{"formula": "half-monolayer O on Mo(110), (2×1) structure with O in threefold-coordinated hollow sites", "case": "one impact of a neutral 25 eV Ar atom, perpendicular impact 0.1 Å from the topmost atom (O), trajectory 0.10 Å from O at +1.1 Å relative to the top and 1.65 Å from Mo at the top, substrate T = 0 K, at the time of greatest force on the projectile", "xc": "r²SCAN molecular dynamics", "remark": "one trajectory, not a mean", "net force on the projectile [eV/Å]": 24.7, "distance r from the incident particle to the nearest O atom [Å]": 1.56, "height of the topmost host atom minus that of the projectile [Å]": -2.15, "Ek(projectile) [eV]": 6.77}
{"formula": "amorphous In-Ga-Zn-O (In:Ga:Zn = 1:2:1)", "case": "O atom (neighbours Ga at 1.81 Å (which has 4 O), Ga at 1.86 Å (4 O)), defect-free, melt-quenched sample 8", "xc": "r²SCAN ΔSCF", "remark": "not checked against measurements; a learned potential made the glass", "O 1s chemical shift in binding energy, referenced to the average of all O sites in the defect-free film [eV]": 0.30}
{"formula": "amorphous In-Ga-Zn-O (In:Ga:Zn = 1:4:1)", "case": "Ga atom (bonded to 4 O at 1.85 to 1.88 Å), defect-free, melt-quenched sample 6", "xc": "HSE06 on r²SCAN geometries", "remark": "such values missed their lab check; a learned potential made the glass", "C_Q (e²qQ/h) of ⁷¹Ga [MHz]": 17.1}
{"formula": "H-terminated GaN(000-1)", "case": "neutral Ge atom on Ga's site, 3/4 ML H, 1.05 nm² supercell", "xc": "r²SCAN+rVV10", "remark": "its electronic state is in doubt; the polar slab has an unscreened field", "mean Ge–host bond length d_avg at a site in the second atomic layer [Å]": 1.87}